Computed values

We ran DFT (PBEsol) on orthorhombic Sr2RuRhFe2Si4 [C222, orthorhombic] and found that its elastic Debye temperature is 430.5 K.

We ran PET-OMAD-S (machine-learned potential) on orthorhombic Al3GaN2As2 [Amm2, orthorhombic] and found that its volume is 16 Å³ per atom.

We ran DFT (PBEsol) on hexagonal Nb4AuSiC2 [P-6m2, hexagonal] and found that its bulk modulus is 216 GPa.

We ran HSE06 hybrid DFT on WC-type RuB (under biaxial strain of +1.2% in the (11-20) plane) and found that its density of states within about 0.2 eV of the Fermi level is 0.203 states/eV per atom, its mean Fermi velocity is 8.678 10⁵ m/s, its energy relative to the unstrained cell is 6.592 meV/atom and its mean in-plane stress, positive in tension is 8.844 GPa.

We ran HSE06 hybrid DFT on Ba2ZnAgN [P4/mmm] and found that its theoretical band gap is 0.0 eV.

We ran SevenNet-l3i5 (machine-learned potential) on HfAu2Ga [P4/mmm] (remark: doubtful: it relaxed to a cell whose proportions differ from the given one's by over 8%) and found that its volume is 18 Å³ per atom.

We ran DFT (PBEsol) on orthorhombic K3F2Br [Immm, orthorhombic] and found that its formation energy is -2.4 eV per atom.

We ran SOGGA on Si2Al [P4/mmm] and found that its theoretical band gap is 0.0 eV.

When SrGeP2 [I-42d] is calculated with vdW-DF-C09 (remark: doubtful: it includes the strain energy of another functional's geometry), the formation energy is -0.6 eV per atom.

When rhombohedral Pb2ZrHfO6 [R3m, rhombohedral] is calculated with r2SCAN-L, the theoretical band gap is 3.3 eV.

When tetragonal BaCuSn3 [I4mm, tetragonal] (under biaxial strain of +1% in the (100) plane) is calculated with HSE06 hybrid DFT, the density of states within about 0.2 eV of the Fermi level is 0.224 states/eV per atom, the energy relative to the unstrained cell is -3.218 meV/atom and the mean in-plane stress, positive in tension is -0.370 GPa.

When Sn4CGe3 [P-4m2] is calculated with HSE12, the volume is 25 Å³ per atom.

When tetragonal Sc2PdAg [P4/mmm, tetragonal] is calculated with BEEF-vdW, the lowest optical phonon at the zone centre (negative if imaginary) is 83.61 cm⁻¹.

We ran HSE06 hybrid DFT on tetragonal Y3LuCo4C4 [I-42m, tetragonal] (remark: doubtful) and found that its volume is 15 Å³ per atom.

When trigonal ZrMoSe3Te [P3m1, trigonal] is calculated with rVV10, the formation energy is -0.7 eV per atom.

We ran DFT-LDA on Na2GaAlO4 [I-4] and found that its volume is 12 Å³ per atom.